* La2Co2Sn [Cmmm]: DFT (r2SCAN) ρ × λ (worst axis) 43.2 ×10⁻¹⁶ Ω m²
* Zr4RhAl [I422]: DFT (r2SCAN) ρ × λ (worst axis) 29.0 ×10⁻¹⁶ Ω m²
* Pt4Cu7Au [P-3m1]: DFT (r2SCAN) ρ × λ (worst axis) 20.4 ×10⁻¹⁶ Ω m²
* Ca2LaAu3 [Cmmm]: DFT (r2SCAN) ρ × λ (worst axis) 19.0 ×10⁻¹⁶ Ω m²
* LaZn4 [I4/mmm]: DFT (r2SCAN) ρ × λ (worst axis) 14.0 ×10⁻¹⁶ Ω m²
* Ca2Rh5ZnSi2 [P4/mbm]: DFT (r2SCAN) ρ × λ (worst axis) 33.1 ×10⁻¹⁶ Ω m²
* MgPd6Sn [P4/mmm]: DFT (r2SCAN) ρ × λ (worst axis) 11.7 ×10⁻¹⁶ Ω m²
* V3Co5 [Cmmm]: DFT (r2SCAN) ρ × λ (worst axis) 18.2 ×10⁻¹⁶ Ω m², current spin polarization 26 %
* LuPtSi [Pnma]: DFT (r2SCAN) ρ × λ (worst axis) 25.4 ×10⁻¹⁶ Ω m²
* Ti2Se3 [R-3c]: DFT (r2SCAN) ρ × λ (worst axis) 218 ×10⁻¹⁶ Ω m², current spin polarization 100 %
* Mn2TeSe2 [Immm]: DFT (r2SCAN) ρ × λ (worst axis) 35.6 ×10⁻¹⁶ Ω m², current spin polarization 100 %
* YNiRh2B [P4/mmm]: DFT (r2SCAN) ρ × λ (worst axis) 135 ×10⁻¹⁶ Ω m²